Simulation summary

With DFT-r2SCAN, we obtain for Sr(OH)₂ (strontium hydroxide) (#62) an elastic tensor component C11 of 83.1 GPa, an elastic tensor component C12 of 17.0 GPa, an elastic tensor component C13 of 16.0 GPa, an elastic tensor component C22 of 85.3 GPa, an elastic tensor component C23 of 31.2 GPa and an elastic tensor component C33 of 95.8 GPa. With r2SCAN+rVV10, we obtain for CsAuPSeS₂ (#12) a nearest-neighbour P–S distance of 2.07 Å, a nearest-neighbour P–Se distance of 2.14 Å, a nearest-neighbour Au–S distance of 2.30 Å and a nearest-neighbour Cs–S distance of 3.60 Å. With DFT-r2SCAN, we obtain for HfAuB (hafnium gold boride) (#63) an absorptive part of the interband relative permittivity at 0.5 eV of 20, an absorptive part of the interband relative permittivity at 0.75 eV of 15, an absorptive part of the interband relative permittivity at 1 eV of 16, an absorptive part of the interband relative permittivity at 1.25 eV of 19, an absorptive part of the interband relative permittivity at 1.5 eV of 19 and an absorptive part of the interband relative permittivity at 2 eV of 19. With DFT-r2SCAN, we obtain for the Sr-Mg-Cu compound SrMg₃Cu₂ (#191) an absorptive part of the interband relative permittivity at 3 eV of 4.4 and an absorptive part of the interband relative permittivity at 5 eV of 2.4. Calculations on the Pd-Pt-In compound PdPtIn₂ (#123) with DFT-r2SCAN yield a volume-normalized absorption cross section of a small nanosphere in water (400–700 nm) of 26 μm²/μm³ and a volume-normalized absorption cross section of a small nanosphere in water (700–1350 nm) of 5.5 μm²/μm³. With DFT-r2SCAN, we obtain for the La-Rh-Al compound La₃Rh₂Al₄ (#12) an absorptive part of the interband relative permittivity at 3 eV of 11 and an absorptive part of the interband relative permittivity at 5 eV of 6.7. With DFT-r2SCAN, we obtain for RbHgIrF₆ (rubidium mercury iridium fluoride) (#149) a hole effective mass in the ab plane of 28 m_0. Calculations on TiMn₃P₂ (titanium manganese phosphide) (#12) with DFT-r2SCAN yield a worst-axis resistivity scaling figure of merit ρ_0 × λ of 38.5 ×10⁻¹⁶ Ω m² and a degree of spin polarization of the current of 8 %. With DFT-r2SCAN, we obtain for the Sc-Pd compound ScPd₈ (#139) an enthalpy of formation of -0.42 eV per atom. Calculations on In₂TeO₆ (indium tellurate) (#150) with DFT-r2SCAN yield a m_n* parallel to the (001) plane of 0.24 m_0 and a m_e* along c of 0.26 m_0. Calculations on spinel MnIn₂O₄ with DFT-HSE06 yield a max abs(m) in Mn atomic spheres of 4.16 μB. Calculations on Eu2SnO4 (Pbam) with DFT-HSE06 yield a calculated direct gap E_g^dir of 0.26 eV.